formula & case & method & remark & minimum Ge–Cl bond length [Å] & length of the longest germanium–chlorine bond [Å] & interatomic distance of the Ge-O bond (adsorbate to substrate) [Å] & perpendicular height above the outermost heavy atom of the adsorbate-free substrate [Å] \\
\hline
Ir(111)-(2×2)-O (θ = 1/4, fcc sites) & Ge atom (bonded to 4 Cl, and to O of the surface) of intact adsorbed GeCl4, coverage 0.98 per nm² & r2SCAN+rVV10 & at best metastable, as a reacted form is lower & 2.16 & 2.46 & 1.93 & 2.0 \\